Computed values

| Crystal | Space group | System | Method | Remark | Result | experimental value |
|---|---|---|---|---|---|---|
| HfNbC2 | P4/mmm | +3% biaxial strain in the (001) plane | DFT-PBE | - | density of states within about 0.2 eV of the Fermi level 0.301 states/eV per atom; mean Fermi velocity 7.076 10⁵ m/s; energy relative to the unstrained cell 39.43 meV/atom; mean in-plane stress, positive in tension 16.46 GPa | - |
| orthorhombic CrHg2Ge2 | Imm2 | - | BLYP | - | volume 24.6 Å³ per atom | - |
| MoO2 | - | 2D form | DFT-PBEsol | - | ionization potential 6.66 eV | - |
| cubic Ni2MnGe | Fm-3m | on the lattice of MnNi2Sb | DFT-PBEsol | - | density of states within about 0.2 eV of the Fermi level 0.694 states/eV per atom; mean Fermi velocity 4.055 10⁵ m/s; spin polarisation near the Fermi level -21.30 %; shear modulus (Hill average) 10.55 GPa; Young's modulus (Hill average) 30.48 GPa; elastic constant C11 95.79 GPa | - |
| trigonal Sn4TiS8Se2 | P3m1 | - | PET-MAD-S 1.6+D3(BJ) (machine-learned potential) | - | bulk modulus 38 GPa | - |
| rhombohedral SnCdSe2 | R-3m | - | PET-OMat-S (machine-learned potential) | without LO-TO splitting | highest zone-center phonon frequency 133 cm⁻¹ | - |
| orthorhombic Ti2PbSrO6 | Pmm2 | +1.5% shear strain between [001] and [100] | HSEsol | - | calculated smallest direct gap 3.512 eV | - |
| orthorhombic AlGaNSb | Pmm2 | - | DFT-PBEsol | - | volume 18.2 Å³ per atom | - |
| trigonal Al2Ta3Ti3C4 | P3m1 | +1% biaxial strain in the (10-10) plane | DFT-PBE | - | lattice constant c 18.97 Å; density 8.269 g/cm³; mean distance to the nearest neighbour 2.271 Å; shortest distance from C to its first shell of neighbours 2.083 Å; longest distance from C to its first shell of neighbours 2.233 Å; strain normal to the (10-10) plane -0.538 % | - |
| HfZrN | Cmmm | -3.6% biaxial strain in the (100) plane | DFT-PBE | - | density of states within about 0.2 eV of the Fermi level 0.456 states/eV per atom; mean in-plane stress, positive in tension -17.06 GPa | - |
| cubic YF3 | Fm-3m | - | DFT (LDA) | - | hole mass (harmonic mean over directions) 2.181 m_e | - |
| orthorhombic AgAuNi2 | Pmm2 | - | SevenNet-0 (machine-learned potential) | - | volume 14.6 Å³ per atom | - |
| rhombohedral HfZn2SiO6 | R3 | - | HSE06@PBE | - | calculated smallest direct gap 5.395 eV | - |
| MgI2 | P42/nmc | - | rVV10 | doubtful | hole mass (harmonic mean over directions) 1.718 m_e | - |
| tetragonal TaZrBa2O6 | P4/mmm | +2% uniaxial strain along [100] | RPBE | - | calculated band gap 0.00 eV | - |
| orthorhombic Bi2SnTe4 | F222 | - | DFT-PBE | - | volume 36.1 Å³ per atom | - |
| hexagonal BN | P6_3/mmc | -1% biaxial strain in the (0001) plane | DFT (LDA) | - | calculated band gap 3.42 eV | unstrained BN (hexagonal (h-BN), P63/mmc): band gap 5.8 eV (reflection) |
| WMoS2Se2 | P-3m1 | +1% uniaxial strain along [1-100] | PBE+D3(BJ) | doubtful: the gap is so narrow that the bands may be inverted | hole mass (harmonic mean over directions) 0.985 m_e | - |
| C54 TiSi2 | Fddd | at 4 GPa | RPBE | - | density of states within about 0.2 eV of the Fermi level 0.358 states/eV per atom | - |
| tetragonal BaTiO3 | P4mm | +1% biaxial strain in the (100) plane, other dimensions held | PBE0 | - | calculated smallest direct gap 4.542 eV | unstrained BaTiO3 (tetragonal, P4mm): smallest direct gap 3.05 eV (single crystal, 298 K, from k^2 extrapolation, optical absorption edge) |
| BiGaN2 | P3m1 | - | DFT (LDA) | - | density 8.339 g/cm³; mean distance to the nearest neighbour 2.034 Å; lattice constant a 3.301 Å; lattice constant c 6.473 Å; mean distance from the Bi site to its 4 nearest neighbours 2.402 Å | - |
| rhombohedral Sn2Cu3Co3 | R-3m | - | PET-OMat-S (machine-learned potential) | - | formation energy 0.10 eV per atom | - |
| MgZn2S3 | Pmn21 | on the lattice of MgCd2S3 | DFT-PBEsol | - | mean electron effective mass 0.17 electron masses | - |
| trigonal Nb3Ta2TiN6 | P3m1 | +0.8% biaxial strain in the (0001) plane | DFT-r2SCAN | - | volume 10.8 Å³ per atom | - |